Calculated properties

O9Si3SrV (space group #188) | r2SCAN | magnetic moment 0.0 Bohr magnetons per atom